Simulation summary

GGA-PBE predicts that intermetallic Ce2Ni2Sn in #71 has a maximum local magnetic moment of 0.60 μ_B, a spontaneous magnetization of 0.16 T, a magnitude of the spin polarisation of the Fermi-level density of states of 58 % and a lowest energy among non-FM spin configurations, referenced to FM of 14 meV per magnetic atom.
r²SCAN gives intermetallic Fe6ZnGa in #123 a maximum local magnetic moment of 2.72 μ_B, a spontaneous magnetization of 1.82 T, a magnitude of the spin polarisation of the Fermi-level density of states of 60 % and a lowest energy among non-FM spin configurations, referenced to FM of 138 meV per magnetic atom.
r²SCAN gives VF3 (vanadium(III) fluoride) in #167 a maximum local magnetic moment of 1.53 μ_B, a spontaneous magnetization of 0.46 T and a lowest energy among non-FM spin configurations, referenced to FM of 4 meV per magnetic atom.
r²SCAN gives intermetallic ScCoPb in #194 a maximum local magnetic moment of 1.42 μ_B, a spontaneous magnetization of 0.00 T, a magnitude of the spin polarisation of the Fermi-level density of states of 0.0 % and a lowest energy among non-FM spin configurations, referenced to FM of -57 meV per magnetic atom.